Formula  Functional  Remark  Result
amorphous Ta0.76Ni0.12Si0.12  r²SCAN  a learned potential made the glass  harmonic lattice specific heat CV at 500 K 0.165 J/g·K; harmonic lattice specific heat CV at 600 K 0.166 J/g·K
amorphous Ge0.2Si0.2Sb0.29Te0.31  r²SCAN+rVV10  a learned potential made the glass  harmonic lattice specific heat CV at 500 K 0.256 J/g·K; harmonic lattice specific heat CV at 600 K 0.258 J/g·K
amorphous In0.57Al0.3Zr0.13O1.565  r²SCAN+rVV10  a learned potential made the glass  harmonic lattice specific heat CV at 500 K 0.515 J/g·K; harmonic lattice specific heat CV at 600 K 0.533 J/g·K
amorphous Hf60Al16Zr16La8 oxide  r²SCAN+rVV10  a learned potential made the glass  harmonic lattice specific heat CV at 500 K 0.382 J/g·K; harmonic lattice specific heat CV at 600 K 0.395 J/g·K
amorphous Hf85Mg10La5 oxide  r²SCAN+rVV10  a learned potential made the glass  harmonic lattice specific heat CV at 100 K 0.120 J/g·K; harmonic lattice specific heat CV at 150 K 0.179 J/g·K; harmonic lattice specific heat CV at 200 K 0.226 J/g·K; harmonic lattice specific heat CV at 250 K 0.260 J/g·K; harmonic lattice specific heat CV at 300 K 0.286 J/g·K; harmonic lattice specific heat CV at 400 K 0.318 J/g·K
amorphous Hf0.93Ti0.07O2  r²SCAN+rVV10  a learned potential made the glass  harmonic lattice specific heat CV at 500 K 0.331 J/g·K; harmonic lattice specific heat CV at 600 K 0.342 J/g·K
amorphous Al0.75Si0.25O1.625  r²SCAN+rVV10  a learned potential made the glass  harmonic lattice specific heat CV at 100 K 0.228 J/g·K; harmonic lattice specific heat CV at 150 K 0.398 J/g·K; harmonic lattice specific heat CV at 200 K 0.548 J/g·K; harmonic lattice specific heat CV at 250 K 0.672 J/g·K; harmonic lattice specific heat CV at 300 K 0.772 J/g·K; harmonic lattice specific heat CV at 400 K 0.914 J/g·K
amorphous aluminum silicon oxynitride (Si/(Al+Si) = 0.38, N/(N+O) = 0.43)  r²SCAN+rVV10  a learned potential made the glass  harmonic lattice specific heat CV at 500 K 0.990 J/g·K; harmonic lattice specific heat CV at 600 K 1.05 J/g·K
amorphous Ta0.5Ba0.3Al0.2O1.85  r²SCAN+rVV10  a learned potential made the glass  harmonic lattice specific heat CV at 100 K 0.150 J/g·K; harmonic lattice specific heat CV at 150 K 0.209 J/g·K; harmonic lattice specific heat CV at 200 K 0.256 J/g·K; harmonic lattice specific heat CV at 250 K 0.292 J/g·K; harmonic lattice specific heat CV at 300 K 0.319 J/g·K; harmonic lattice specific heat CV at 400 K 0.355 J/g·K
amorphous Ta0.8Bi0.2O2.3  r²SCAN+rVV10  a learned potential made the glass  harmonic lattice specific heat CV at 100 K 0.128 J/g·K; harmonic lattice specific heat CV at 150 K 0.182 J/g·K; harmonic lattice specific heat CV at 200 K 0.223 J/g·K; harmonic lattice specific heat CV at 250 K 0.254 J/g·K; harmonic lattice specific heat CV at 300 K 0.278 J/g·K; harmonic lattice specific heat CV at 400 K 0.309 J/g·K
amorphous B0.54N0.46 (2.151 g/cc)  r²SCAN+rVV10  a learned potential made the glass  harmonic lattice specific heat CV at 500 K 1.36 J/g·K; harmonic lattice specific heat CV at 600 K 1.51 J/g·K
amorphous Si–B–C–N (11 at.% Si, 30 at.% B, 35 at.% C and 24 at.% N, 2.765 g/cc)  r²SCAN+rVV10  a learned potential made the glass  harmonic lattice specific heat CV at 500 K 1.23 J/g·K; harmonic lattice specific heat CV at 600 K 1.36 J/g·K